InGaScAlO<sub>6</sub> in Cm, #8, under biaxial strain of -0.75% in the (001) plane by DFT (PBE) → electron effective mass 0.34 m_e
RbInS<sub>2</sub> in I-42d, #122 by DFT (PBEsol) → electron effective mass 0.31 m_e
ordered Cd<sub>0.5</sub>Zn<sub>0.5</sub>S<sub>0.75</sub>Se<sub>0.25</sub> in P3m1, #156, +2.4% uniaxial deformation along [1-100] by DFT (PBEsol) → electron effective mass 0.12 m_e
ordered Si<sub>0.5</sub>Ge<sub>2.5</sub>N<sub>4</sub> in Cc, #9 by DFT (r2SCAN) → electron effective mass 0.30 m_e
ordered Mg<sub>0.125</sub>Cd<sub>0.875</sub>S<sub>0.75</sub>Se<sub>0.25</sub> in P3m1, #156 by DFT (PBEsol) → electron effective mass 0.11 m_e
Hg2Mg4SeSTe4 in C2 by revTPSS → electron effective mass 0.14 m_e
WSe<sub>3</sub> in P4/ncc, #130, under biaxial strain of -1.5% in the (001) plane by GFN1-xTB (tight binding) (remark: doubtful: it relaxed to a cell whose proportions differ from the given one's by over 8%) → electron effective mass 0.93 m_e
Ta<sub>2</sub>O<sub>5</sub> in C2/m, #12 by optB88-vdW → electron effective mass 0.46 m_e